Computed values

the gas-phase dissociative ionization e⁻ + MoSF4 → MoSF3⁺ + F + 2 e⁻ was studied in r2SCAN-D4//ωB97X-D3(BJ) (remark: not checked against measurements), where its minimum energy thermochemically required for the reaction at 0 K equals 13.11 eV.
Within r2SCAN+rVV10, tetragonal HfO2 in P42/nmc with Sn at 3.12% of the cation sites and uncompensated O vacancies at 1.56% of the O sites (fully relaxed, single Hf31SnO63 SQS) (remark: not checked against measurements) is found to have a calculated band-gap energy (counting any defect levels) of 3.65 eV.
Within rev-vdW-DF2, HfF4 on θ-TaN(0001), clean Ta-terminated slab (coverage 1.12 × 10¹⁴ cm⁻², molecular state) (remark: the surface is metastable, as it has a lower form; at best metastable, as a reacted form is lower in r2SCAN+rVV10) is found to have a shortest Hf(adsorbate)-Ta(surface) bond length of 2.78 Å.
Within HSE06 on r2SCAN geometries, a Ga atom (with a share of the trapped electrons; neighbours O at 1.92, 1.93 and 2.01 Å; nearest metal Zn at 2.44 Å; 1.61 Å from the defect) at an O vacancy (charge 0; the missing O was bonded to 1 Ga and 3 Zn; nearest metals Zn at 1.4 Å, Ga at 1.6 Å, Zn at 2.0 Å, Zn at 2.0 Å and Ga at 3.1 Å) in a-In–Ga–Zn–O with cation ratio In:Ga:Zn = 1:3:2 (remark: such values missed their lab check; a learned potential made the glass; the sign means little, as η is near 1) is found to have a ⁷¹Ga quadrupole coupling constant (C_Q) of -15.0 MHz and an electric field gradient asymmetry parameter of 0.89.
Within DFT-HSE06, an O_N center in N2 O1 Si2 (Cmc21, #36) (charge -2, spin 1/2, about C1 symmetry, nucleus: O with 2 Si at 1.60 to 1.66 Å, 1.66 Å from the atom with the most spin) (remark: this charge is never the stable one) is found to have a p-orbital spin population in the atom's PAW sphere of 0.017 electrons.
The recoil ejection of GeH from the surface of slab of Si0.5Ge0.5(100)-(2×1) with one H at each end of every surface dimer (kick along the outward normal to the group GeH as a whole, which has 2 Ge-Ge and 1 Ge-Si bonds to the surface and whose Ge lies 1.45 Å below the highest atom, 1.22 nm² cell at 0 K) was studied in DFT-r2SCAN, where its mean length of its Ge-Ge bonds to the surface (before the kick) equals 2.45 Å, its Ge–Si bond length to the surface before the recoil equals 2.45 Å, its Ge-H bond length within the group (before the kick) equals 1.54 Å and its net Bader charge on the group before the kick equals -0.08 e.
Within optB88-vdW//rev-vdW-DF2, CH3C(C)C(C)CH3* + O* -> CH3C(C)C(C)CH2* + OH* on Ru (0001) (remark: not checked against measurements) is found to have a reaction energy for separately adsorbed reactants and products of 0.71 eV.
Within r2SCAN + Kubo-Greenwood on PBEsol geometries, B atoms dispersed at random in the lattice interstices of Mo (Im-3m, #229) (c = 6.0/100 per lattice site, no phonons, direction-averaged) (remark: not checked against measurements) is found to have a residual (zero-temperature) resistivity of 32.3 μΩ cm and a ratio of residual resistivity ρ0 to defect content of 5.4 μΩ cm per % of sites.
Within transition-state theory on r2SCAN-D4//PBE0-D3(BJ), the gas-phase reaction Si(nPr)Cl3 + HF → Si(nPr)FCl2 + HCl (remark: not checked against measurements; the barrier from the reactants' complex may be much higher) is found to have a base-10 logarithm of the per-molecule reaction rate in s⁻¹ at 200 °C and p(co-reactant) = 100 Pa of -8.8, a base-10 logarithm of the per-molecule reaction rate in s⁻¹ at 300 °C and p(co-reactant) = 100 Pa of -6.9 and a base-10 logarithm of the per-molecule reaction rate in s⁻¹ at 400 °C and p(co-reactant) = 100 Pa of -5.5.
CH3C(O)OOH + GeH(OH)(SiH3)2 → CH3COOH + Ge(OH)2(SiH3)2 (in water) (in pure water, 1 M undissociated molecules, continuum solvation only) was studied in ωB97M-V/C-PCM//B3LYP-D4 (remark: checked against only a few measurements), where its free energy of reaction ΔGr (T = 25 °C) equals -369.6 kJ/mol.
Within r2SCAN on HSE06 geometries, a Ga_Sn center in rutile SnO2 (charge 0, spin 1/2, about C2v symmetry, nucleus: Sn with 6 O at 2.02 to 2.19 Å, 2.19 Å from the atom with the most spin, mean of 2 alike) (remark: the isotropic part lacks core polarization) is found to have an isotropic ¹¹⁹Sn hyperfine coupling constant A_iso of 135 MHz and an anisotropic part (A∥ − a)/2 of the ¹¹⁹Sn hyperfine interaction of 5.82 MHz.
Within DFT-PBEsol, wurtzite AlN with Zn on 12.5% of the cation sites and Mo on 4.17% of the cation sites (stress-free, one quasi-random Al40Zn6Mo2N48 cell) (remark: the same calculation in r2SCAN+rVV10 missed its lab check; the gap is narrow, which makes responses unsure) is found to have a thickness coupling coefficient kt² of 7.7 %.